Simulation summary

Crystal	Case	Functional	Remark	Result
AlH(Me-amd) adsorbed on Al-terminated NiAl(100)	Me-amd: N,N'-dimethylacetamidinate	optB88-vdW//rev-vdW-DF2	the same calculation in rev-vdW-DF2 missed its lab check	formation energy taking Al(s), CH4(g), NH3(g) and H2(g) as the reference states 0.68 eV
N_O defect near the interface of SiO2 with the polar faces of GaN	2.6 Å into the amorphous SiO2 from interface 2, the N face, (000-1), of GaN against SiO2, at a site bonded to 2 Si, Fermi level at the VBM of GaN, against N2 molecules and O2 molecules	HISS	one site in one model; not checked against measurements	ΔHf (q = +1) 3.70 eV; ΔHf (q = 0) 5.14 eV; ΔHf (q = -1) 7.78 eV
V_As near the interface of coherently strained Al0.25Ga0.75As on GaAs(001)	6.4 Å into the GaAs from interface 1, at a site bonded to 4 Ga, Fermi level at the VBM of GaAs, against grey As	DFT-HSE06	one site in one model; not checked against measurements	ΔHf (q = +3) 3.14 eV; ΔHf (q = +2) 3.23 eV; ΔHf (q = +1) 3.01 eV; ΔHf (q = 0) 3.76 eV; ΔHf (q = -1) 4.36 eV
OH adsorbed on the Rh(211) surface precovered with 7.5 × 10^14 C atoms/cm²	surface cell area 1.07 nm²	rev-vdW-DF2	this method missed its lab check on clean surfaces; the surface itself rearranges; the search may have missed a lower arrangement of the layer; may include a further rebuilding of the surface	energy of formation from H2O(g) and H2(g) -0.21 eV; change in adsorption energy relative to the clean surface (positive = weaker binding) 0.37 eV